Crystal  Symmetry  System  Functional  Remark  Electron affinity (EA) [eV]
LaTlI  -  scandium incorporated on the lanthanum sublattice (Sc_La) in a sheet, substituted fraction x = 1/8  HISS  doubtful  3.7
Pb4AsI5  C2/m  (100) surface, 9.6 Å film  HISS+SOC  -  4.4
Janus SnSSe  P3m1  isolated sheet, 3 monolayers  LDA  doubtful  6.0
trigonal Al2BP2As(11-20) slab  P3m1  d_slab = 3.7 Å  LDA  -  4.2
BaZnTiSe4  -  thin film exposing the (100) face, slab thickness of about 12 Å, indexed in the ordered cell, Se atoms nearest the surface replaced with Te  PBEsol  -  4.3
Cd3SSe2  P63mc  (10-10) surface, 7.3 Å film  PBEsol  -  4.4
monoclinic CaTi2WO8(100) slab  C2/m  d_slab = 10.5 Å  HSEsol+SOC  -  4.7
trigonal LaNiO6I(11-20) slab  P312  d_slab = 5.2 Å  HSE06  -  4.8
orthorhombic Sr2Zn3O5(010) slab  Immm  d_slab = 6.3 Å  vdW-DF3-opt1  -  3.5
FrZnBi  -  thin film exposing the (11-20) face, ≈9 Å thick, Bi → As substitution at the outermost Bi sites  PBEsol  -  2.5
γ-TeO2(100) slab  -  d_slab = 6.4 Å  r2SCAN+D4  -  3.7
Cu2ZnI4  I-42m  (101) surface, 10.6 Å film  HSE06  -  2.8
rhombohedral Mg2Cd3S5(11-20) slab  R-3m  d_slab = 3.8 Å  r2SCAN  -  3.9
VN  I41md  (110) surface, 5.6 Å film  r2SCAN  -  3.0
monoclinic TiSn2S2Se4  C2/m  isolated sheet, layer count 1  HSE06+D3  -  5.5
tetragonal Ag2CuPS4(100) slab  I-4  d_slab = 5.5 Å  r2SCAN  -  3.5
monoclinic ThPo2Br2(001) slab  C2/m  d_slab = 13.5 Å  BEEF-vdW  -  5.0
trigonal SrTa2O6(11-20) slab  P-31m  d_slab = 10.6 Å  r2SCAN+D3(BJ)-ATM  -  3.3
orthorhombic CdHg2SSe2(100) slab  Cmc21  d_slab = 19.2 Å  HISS  -  4.9
In2AlAs2Sb  Cm  (010) surface, 10.8 Å film  TASK  -  3.4
RbAuSeS2  C2/c  (100) surface, 12.1 Å film  PBEsol  doubtful: the cells may differ in a second way, such as a distortion that only some of them made, so their differences needn't come from the stated change  3.4
DyVO4  I41/amd  (110) surface, 5.0 Å film  HSE06  -  3.9
TlSbF6  C2/m  (100) surface, 11.4 Å film  PBEsol  -  4.4
B1 AgF(001) slab  -  d_slab = 9.8 Å  rev-vdW-DF2  -  6.4